First-principles data

[DFT-r2SCAN] Ta (space group Im-3m), interstitial P, most stable site, P next to 6 Ta, P taken from PH3 with release of H2 (remark: not checked against measurements): solution energy E_sol excluding zero-point energy = 0.13 eV, ZPE-corrected solution energy = -0.03 eV
[LAK on r2SCAN geometries] amorphous InZnO_x (In/Zn = 1/1), O atom (neighbours Zn at 1.97 Å (which has 4 O), In at 2.22 Å (4 O), In at 2.26 Å (5 O), In at 2.30 Å (5 O); 4.16 Å from the defect) at an O vacancy holding one H (charge 0; as H on metal; the missing O was bonded to 3 In; nearest metals In at 2.0 Å, In at 2.3 Å, Zn at 2.8 Å, In at 2.8 Å and Zn at 3.2 Å) (remark: not checked against measurements; a learned potential made the glass; it may ionize in a larger cell; this form is never the stable one in HSE06): isotropic component of the ¹⁷O hyperfine tensor = -102 MHz, smallest-magnitude principal component of the oxygen-17 hyperfine interaction = -90.0 MHz, ¹⁷O hyperfine principal value (intermediate in magnitude) = -90.0 MHz, principal ¹⁷O hyperfine coupling constant of largest magnitude = -126 MHz
[DFT-r2SCAN] antimony-doped GeO2 in the rutile (P42/mnm) structure (Sb on 2.08% of Ge sites, 7.5×10²⁰ Sb atoms per cm³), periodic neutral impurities, r2SCAN lattice of the undoped host, spin-orbit coupling neglected (remark: the same calculation in HSE06 missed its lab check): band-filling shift of the absorption edge for as many electrons in the rigid bands of the dopant-free host = 1.048 eV, Drude effective mass of the dopant-free host with as many conduction electrons, modelled with rigid bands = 0.412 m_0, unscreened free-carrier plasma energy from rigid filling of the undoped host's conduction bands to the same electron concentration = 1.58 eV
[LAK on r2SCAN geometries] amorphous phase of In-Ga-Zn-O with 1:3:2 cation stoichiometry, Ga atom (bonded to 4 O; 2.87 Å from the defect) at an O vacancy holding one H (charge -1; as H on metal; the missing O was bonded to 2 Ga and 1 Zn; nearest metals Ga at 1.6 Å, Zn at 1.7 Å, Ga at 1.9 Å, Ga at 2.9 Å and Zn at 3.4 Å) (remark: such values missed their lab check; a learned potential made the glass; it may ionize in a larger cell; metals trap two of the electrons, and in HSE06 such forms are almost never as stable as charge +1): ⁷¹Ga QCC (C_Q) = 22.3 MHz
[r2SCAN+rVV10] Br/Pd(111) with 1.3 Br atoms nm⁻² adsorbed on the originally clean surface, reaction Br(g) → Br(surface), A = 0.79 nm² per surface cell (remark: this method missed its lab check; its electronic state is in doubt; r2SCAN+rVV10's magnetism here may be an artefact): mean energy of reaction for building up this coverage from zero = -3.31 eV
[optB86b-vdW] bilayer of PtSSe (Se-Pt-S from the bottom) on H-MoTe2 in AbA BaC stacking, sites labeled bottom to top, uppercase for anions and lowercase for cations, strained to the same lattice parameter (remark: not checked against measurements): electrostatic potential difference (vacuum above minus vacuum below) = -851.9 mV, interlayer shear mode of rigid layers = 15.8 1/cm, rigid-layer LBM frequency = 26.5 1/cm
[DFT-r2SCAN] cubic TiN (titanium nitride) (space group Fm-3m, #225), cleavage fracture on a (100) plane decorated with Si_Ti substitutional defects, 2.79 Si/nm² (1 per 4 in-plane primitive cells), charge-neutral cell, cleavage between planes 2.12 Å apart, Ti and N outermost on both faces, Si on the relaxed post-cleavage surface: Si Bader charge = 2.69 e, shortest Si-N interatomic distance = 1.819 Å, Si height above the topmost host atom = -0.17 Å
[rev-vdW-DF2] one S atom replacing one Al atom 5.7 Å under the Al-terminated (100) face of NiAl: h_S above the clean-surface top atomic plane = -5.74 Å, off-site displacement of S = 0.04 Å, shortest S–Ni distance = 2.44 Å, shortest S–Al distance = 2.87 Å, q_Bader(S) = -0.67 e, greatest distance moved by a host atom = 0.06 Å
[harmonic transition-state theory on optB88-vdW//rev-vdW-DF2] reaction Ru(dmbd)(CO)3* → Ru(CH3C(CH2)C(CH2)CH2)(CO)3* + H* on Al-terminated RuAl(100) precovered with 22.3 Ru per nm², 1.61 nm² cell, dmbd: 2,3-dimethylbutadiene (remark: the same calculation in rev-vdW-DF2 missed its lab check on clean surfaces' barriers; an adsorbed state may be short-lived; it may split as it lands; the search may have missed a lower arrangement of the layer; may be too fast, as any rise to the separated fragments isn't counted): log10 of the rate constant of the forward reaction in s⁻¹ at 200 °C = 10.5, log10 of the rate constant of the forward reaction in s⁻¹ at 300 °C = 10.9, log10 of the rate constant of the forward reaction in s⁻¹ at 400 °C = 11.3
[ωB97X-D3(BJ)] SiH(CH3)3 + HBr → SiHBr(CH3)2 + CH4 TS (protolysis, gas phase), on the singlet surface: incipient H–C bond distance = 1.23 Å, Mayer bond order (MBO) of the H–C bond being formed = 0.53
[r2SCAN+rVV10] otherwise adsorbate-free Ge(001)-(2×1), reaction B(C2H5)2* → BC2H5* + H* + C2H4(g) (β-hydride elimination; the group's β H atom goes to a surface Ge atom that is three or more bonds from its site) at the two atoms of one dimer (Ge-B(C2H5)2 and Ge-H), lateral cell area of 2.56 nm² (remark: not checked against measurements): reaction energy ΔEr to the isolated products = 2.42 eV
[optB88-vdW//rev-vdW-DF2] Si2H6* on (CH3)3CN-precovered Mo(321), 3.0 (CH3)3CN nm⁻², lateral cell area: 1.67 nm² (remark: the same calculation in rev-vdW-DF2 missed its lab check on clean surfaces; an adsorbed state may be short-lived; only a state on top of the layer, and a chemisorbed one may have been missed; it may split as it lands; the layer has a lower arrangement that the search missed): ΔE_ads (negative for stable adsorption) = -0.49 eV
[r2SCAN on HSE06 geometries] rutile (titanium dioxide), Os dopant on a Ti site, charge +3, spin 1/2, about D2h symmetry, nucleus: Ti with 6 O at 1.91 to 2.09 Å, 3.64 Å from the atom with the most spin, mean of 4 alike: spin-up minus spin-down electron count in the atom's Voronoi cell = 0.007 electrons
[r2SCAN-D4//ωB97X-D3(BJ)] the gas-phase dissociative electron attachment e⁻ + TeMe(OtBu) → TeMe + OtBu⁻ (remark: not checked against measurements): thermodynamic threshold energy at 0 K = 0.32 eV
[r2SCAN+rVV10] Hf(NMe2)4 adsorbed on hydroxylated tetragonal SrTiO3(001), SrO-ended, with 3.3 OH that bridge two Sr and 3.3 lattice OH per nm², coverage 0.83 per nm², intact (remark: the real surface's reconstruction is left out; the surface is metastable, as it has a lower form; a bond of the surface opens): shortest bond from adsorbate C to surface Sr = 3.08 Å, shortest bond from adsorbate N to surface Sr = 2.62 Å, shortest bond from adsorbate Hf to surface O = 2.09 Å, largest-magnitude change in Hf-N bond length on adsorption (signed) = 0.239 Å, largest-magnitude change in C-N bond length on adsorption (signed) = 0.020 Å, largest-magnitude change in C-H bond length on adsorption (signed) = -0.011 Å
[rev-vdW-DF2] bare wurtzite ZnO(10-10), ordered monolayer of the thiol C6HF5S (R-SH → RS* + H*, R = pentafluorophenyl, H* on a surface anion), areal density 2.98 nm⁻², 1-molecule supercell (remark: this kind of calculation missed its lab check; such tilts were far too large): chain tilt angle from the surface normal = 43 °
[r2SCAN+rVV10] GaN(0001), with OH on three in four of the top Ga atoms and H2O on the rest, reaction O-H* + WF6 → O-WF5* + HF (first ligand exchange), lateral cell area of 1.05 nm² (remark: not checked against measurements; other bonds change too; the polar slab has an unscreened field): adsorption energy before reaction (negative if bound) = -1.71 eV, reaction energy from separated reactants to separated products = -0.72 eV, product-complex energy relative to the separated reactants (products adsorbed, not yet desorbed) = -1.30 eV, energy needed to release the adsorbed product into the gas phase = 0.57 eV
[RPBE//r2SCAN+rVV10] β-Si3N4(0001) with surface group densities of 6.0 nm⁻² for NH2 and 6.0 nm⁻² for NH, etch step (*N)2(*NH)SiF + HF(g) → (*N)2SiF2···*NH2 (HF adding across the Si-N back bond (to *NH); biaxially strained by -2%), 1.44 nm² slab model (remark: not checked against measurements): reactant adsorption energy (negative if bound) = -0.38 eV
[LAK ΔSCF on r2SCAN geometries] amorphous In-Ga oxide (In:Ga = 1:5), O atom (neighbours Ga at 1.90 Å (which has 4 O), Ga at 1.98 Å (4 O), Ga at 2.01 Å (4 O); 1.87 Å from the defect) at an O vacancy (charge +2; the missing O was bonded to 3 Ga; nearest metals Ga at 1.8 Å, Ga at 1.9 Å, Ga at 3.3 Å, Ga at 3.5 Å and Ga at 3.6 Å) (remark: not checked against measurements; a learned potential made the glass; includes a lasting rearrangement of the glass; without the cell's charged background, about 0.2 eV higher per unit of positive charge): O 1s core-level shift (CLS) from the mean O binding energy in the pristine film = 0.91 eV
[rev-vdW-DF2] CHOH adsorbed on Rh(211) precovered with 1.7 acac per nm², 1.78 nm² cell, acac: acetylacetonate (remark: this method missed its lab check on clean surfaces): E_form (ref. CH4(g), H2O(g), H2(g)) = 0.70 eV
[DFT-HSE06] C (space group Fd-3m), Be on C's site next to Mg on C's site, charge 0, spin 1, about C3v symmetry, nucleus: C with 4 C at 1.53 to 1.55 Å, 2.38 Å from the atom with the most spin, mean of 3 alike: ¹³C Fermi contact term a = 11.3 MHz, axial component b of the carbon-13 hyperfine tensor (A∥ = a + 2b) = 2.14 MHz, spin-up minus spin-down electron count in the atom's Voronoi cell = 0.030 electrons, s-orbital spin population in the atom's PAW sphere = 0.004 electrons, p-orbital spin population in the atom's PAW sphere = 0.021 electrons
[DFT-r2SCAN] CuAu-type InGaAs2, Sn-vacancy pair (Sn_In–V_Ga), q = -2, mostly random alloy modeled by alternating In/Ga (001) layers: Bader partial charge q on one gallium atom lying 3.5 Å from the defect center = 0.64 e, Bader partial charge q on one indium atom lying 3.6 Å from the defect center = 0.67 e, Bader partial charge q on one arsenic atom lying 4.0 Å from the defect center = -0.55 e, Bader partial charge q on one arsenic atom lying 4.5 Å from the defect center = -0.69 e, ⟨q_Bader⟩ over 2 In atoms at 4.5 Å from the defect centre = 0.67 e, ⟨q_Bader⟩ over 2 In atoms at 5.4 Å from the defect centre = 0.67 e
[RPBE on r2SCAN geometries] tetragonal MoSi2 (molybdenum disilicide) (space group I4/mmm, #139), Ga dopant on a Mo site (remark: not checked against measurements; may not be converged with the cell's size): heat of solution of gallium (references: bulk Ga and bulk Mo) = 4.38 eV
[r2SCAN ΔSCF on r2SCAN+rVV10 geometries] bare amorphous Al2O3, F atom (bonded to W; one of 4 alike) of intact adsorbed WF6, coverage 0.90 per nm² (remark: not checked against measurements; one small patch, and a learned potential made the glass; partly dissociated, with a bond stretched by over 18%; at best metastable, as a reacted form is lower): F 1s CLS in the initial-state approximation, relative to F bonded to W in isolated WF6 molecules = -0.70 eV